First-principles data

monoclinic disilver carbonate, neutral native Ag interstitial (Ag$_{i}$), 36-atom cell, chemical potentials of the pure elements; SevenNet-0 (machine-learned potential); formation energy 1.49 eV
rhombohedral PbCdSSe in R3m, neutral Se vacancy (V$_{Se}$), 28-atom cell, chemical potentials of the pure elements; LDA; formation energy 2.14 eV
HfO2 in P42/nmc, neutral Hf vacancy, 24-atom cell, Hf-rich; optB86b-vdW (remark: doubtful: it includes the strain energy of another functional's geometry); formation energy 16.81 eV
trigonal Ga$_3$AsSb$_2$ in P3m1, neutral native Sb interstitial (Sb$_{i}$), 24-atom cell, chemical potentials of the pure elements; PBEsol (remark: doubtful: it includes the strain energy of another functional's geometry); formation energy 2.71 eV
tetragonal hafnium tantalum carbide (Hf$_4$TaC$_5$) in I4/m, neutral C vacancy (V$_{C}$) (next to 5 Hf and 1 Ta), 30-atom cell, chemical potentials of the pure elements; PBEsol; formation energy 1.19 eV
alpha-Bi2SeO5 in Aem2, neutral O vacancy (site 4 of 6), 32-atom cell, from the pure elements; r2SCAN+D4; formation energy 2.63 eV
trigonal hafnium zirconium titanium sulfide (HfZrTi$_2$S$_8$) in P3m1, neutral H at an interstitial site (H$_{i}$), 36-atom cell, chemical potentials of the pure elements; PBE (remark: doubtful: it includes the strain energy of another functional's geometry); formation energy 0.18 eV
rhombohedral Al$_2$NP in R3m, neutral Al vacancy (V$_{Al}$) (4-fold site), 28-atom cell, chemical potentials of the pure elements; LDA; formation energy 1.70 eV
cubic intermetallic TiGa$_3$ in Pm$\bar{3}$m, neutral Ga-on-Ti antisite defect (Ga$_{Ti}$), 32-atom supercell, Ga-rich conditions; SevenNet-0 (machine-learned potential); formation energy 0.83 eV
trigonal cesium scandium vanadium oxide (Cs$_3$ScV$_2$O$_8$) in P$\bar{3}$m1, neutral O vacancy (Vac$_{O}$) (4-fold site), 28-atom cell, chemical potentials of the pure elements; PBE; formation energy 5.17 eV
tetragonal zirconium silicon telluride (ZrSiTe) in P4/nmm, neutral native Te interstitial (Te$_{i}$), 24-atom cell, chemical potentials of the pure elements; r²SCAN (remark: doubtful: it includes the strain energy of another functional's geometry); formation energy 5.17 eV
Zr2Fe in I4/mcm, neutral Zr interstitial, 24-atom cell, Zr-rich; SevenNet-0 (machine-learned potential); formation energy 3.60 eV